Simulation summary

1. Ca1 Cl1 Cs2 I3 (Immm, No. 71), (010) surface, film 6.0 angstroms in thickness: r2SCAN VBM depth below vacuum 6.03 eV